DFT results

According to r²SCAN, GaAlS$_{3}$(010) [No. 9] (terminated by GaS (out of GaAlS$_{3}$), with AlS$_{2}$ (out of GaAlS$_{3}$) and GaAlS$_{3}$ beneath) has an isotropic surface stress f (tensile positive) of -0.5 N/m.
According to r²SCAN, the (110) surface of Ho2Ni2Pb [Cmmm] (ending in Ho over Ni) has an isotropic surface stress f (tensile positive) of 1.5 N/m.
According to r²SCAN, the (110) surface of marcasite-type FeP2 [Pnnm] (ending in P over P and 2 Fe) has an isotropic surface stress f (tensile positive) of 2.9 N/m.
At the r2SCAN+rVV10 level, C$_{4}$H$_{5}$LiO$_{2}$(20-1) [No. 15] (terminated by H (out of H$_{3}$CO), with HC, H, C, H$_{2}$CO (out of H$_{3}$CO) and LiC beneath) shows an isotropic surface stress f (tensile positive) of 0.0 N/m.